Compound  Case  Method  Remark  Result
clean Cu(111) surface  tricarbonyl(trimethylenemethane)ruthenium adsorbed on a full inhibitor layer of 1,3-dimethylimidazol-2-ylidene (bound by IMe → C5H7N2* + ½ H2; 3.4 per nm²), slab cell with a surface area of 1.48 nm²  transition-state theory on optB88-vdW//r2SCAN+rVV10  not checked against measurements; with estimated vibrations  log10 of the molecular desorption rate constant in s⁻¹ at 150 °C 11.6; log10 of the molecular desorption rate constant in s⁻¹ at 250 °C 12.8
amorphous Al2O3 with 7.2 OH per nm²  surface Al atom (bonded to 5 O, and to O of the adsorbate; 3.4 Å below the adsorbate-free surface's top heavy atom) beside intact adsorbed H2O, coverage 0.90 per nm²  HSE06 ΔSCF on r2SCAN+rVV10 geometries  one small patch, and a learned potential made the glass; the surface is metastable, as it has a lower form  Al 2p3/2 relative binding energy (substrate line set to zero) 0.09 eV
melt-quenched amorphous InGaZnO₄ (quench rate 3 K/ps)  O atom (bonded to 3 In and 1 Zn; 2.85 Å from the defect) at interstitial H (charge -1; as H on metal; nearest metals Zn at 1.6 Å, Zn at 1.8 Å, Ga at 2.8 Å, Ga at 3.0 Å and In at 3.1 Å)  r2SCAN  not checked against measurements; a learned potential made the glass; usually not the lowest form at this charge; without the cell's charged background, about 0.2 eV higher per unit of positive charge; with the core hole its sign may differ  initial-state chemical shift of the O 1s binding energy from its mean in the defect-free film -0.19 eV; initial-state ΔBE(O 1s) vs. the same atom without the defect 0.10 eV
a vacancy of O at the 180° domain wall on (010) in polar orthorhombic (Pca21) HfO2  with the tetragonal pattern kept and the polar layers in register, charge +2, defect at (0.25, 0.25, 0.25) of the non-polar parent's cell, 4-fold O site, one defect per 53 Å² of wall, wall moving with oxygen staying in its cation tetrahedron  HSE06 on r2SCAN+rVV10 geometries  not checked against measurements  E_b of the pristine domain wall (same wall area) 0.254 eV
gaseous GaMe2(OEt)  name: ethoxodimethylgallium  ωB97X-D3(BJ)  -  zero point energy (ZPE) 3.879 eV
clean W(100) surface  one impact of a neutral 25 eV He atom, incidence: normal, impact parameters: 0.53 Å (first-layer W) and 1.73 Å (W, 1.5 Å deep), slab temperature: 0 K, depth origin: topmost host atom, positive downward  r2SCAN molecular dynamics  one trajectory, not a mean  E_kin of the projectile at 0.4 fs 24.97 eV; E_kin of the projectile at 2.2 fs 24.91 eV; E_kin of the projectile at 4.1 fs 24.76 eV; E_kin of the projectile at 6 fs 23.63 eV; E_kin of the projectile at 8.5 fs 5.86 eV; E_kin of the projectile at 11.1 fs 20.90 eV
wurtzite gallium mononitride  substitutional Hf on the Ga site (Hf_Ga)  HSE06  a further charge may be stable; this method missed its lab check  q_max (stable charge states) 1 e; lowest stable charge state 0.00 e
ε-hafnium(II) hydride  r2SCAN-relaxed structure  r2SCAN+SOC + Boltzmann transport with a constant mean free path  the same calculation in r2SCAN missed its lab check  ordinary Hall coefficient for B ∥ a and ω_cτ ≪ 1 at 295 K (R_H < 0 for electrons) -1.29 ×10⁻¹⁰ m³/C; 295 K low-field ordinary Hall coefficient (B along c, electrons negative, holes positive) -11.7 ×10⁻¹⁰ m³/C; ordinary Hall coefficient R_0 in the weak-field limit at 295 K, averaged over directions (negative for electron-like carriers) -4.77 ×10⁻¹⁰ m³/C
product complex of the gas-phase abstraction TaH3Cp2 + OH → TaH2Cp2 + H2O  multiplicity: doublet  ωB97M-V//ωB97X-D3(BJ)  not checked against measurements; strong spin-orbit coupling is left out  298 K enthalpy referenced to the isolated reactants -254.8 kJ mol⁻¹
reaction Ru(cyclo[C(CHCH3)CHCHCHCH])* → Ru* + cyclo[C(CHCH3)CHCHCHCH]* on Al-terminated RuAl(100) precovered with 7.4 Al per nm²  lateral cell area: 1.07 nm²  r2SCAN+rVV10//rev-vdW-DF2  this method puts whole depositions too far uphill; an adsorbed state may be short-lived  reaction energy at infinite separation of the adsorbed species 1.27 eV
amorphous oxide with a metal composition of In:Ga:Zn = 4:1:1  nearest metal to an H on metal at interstitial H (charge -1)  LAK ΔSCF on r2SCAN geometries  not checked against measurements; a learned potential made the glass; without the cell's charged background, about 0.2 eV higher per unit of positive charge; some sites aren't minima in HSE06; some sites include a lasting rearrangement of the glass; most sites probably have a lower form  In 3d ⟨ΔE_b⟩ over 11 In sites (zero at the mean In binding energy of the film without defects) -0.10 eV; min. ΔBE(In 3d) (11 In sites, vs. mean In BE of the defect-free film) -0.42 eV; shift in In 3d core-electron binding energy (ΔCEBE) from the In average of the film without defects, maximum of 11 indium sites 0.19 eV; In 3d XPS binding energy shift from the indium average of the defect-free film, mean of the 5 sites coordinated to 4 O and 1 H -0.08 eV; In 3d XPS binding energy shift from the indium average of the defect-free film, mean of the 6 sites coordinated to 5 O and 1 H -0.12 eV
aqueous cleavage of the Hf-N bond of Hf(NH2)3-NHHf(NH2)3 (a cluster model of a nitrogen-rich nitride of Hf) by F⁻  +3 explicit H₂O, c(etchant) = 1 mol/L, metal first coordinates the entering group, alternative to the most favorable path found  r2SCAN-D4/SMD//B3LYP-D4  this method missed its lab check; the metal has fewer neighbors than in many solids, so may react far more easily than its film; the metal may hold too few waters; ωB97M-V's barriers on metals are below measured ones; forms with a further bridge, which can be much lower, were left out  Gibbs free energy of activation ΔG‡ at 25 °C for the greatest climb from the reactants or any previously reached minimum 28.3 kJ mol⁻¹